Task: estimate the TASK result for BeNaP [P-6m2, no. 187].
Answer: computed width of the largest electronic gap close to EF 1.614 eV and computed E_LUMO − E_HOMO 1.614 eV

Q: What does r²SCAN give for a neutral vacancy on the cadmium sublattice in CdFe2O4 [I41/amd, no. 141] (28-atom supercell, referenced to the pure elements)?
A: The formation enthalpy is 4.12 eV.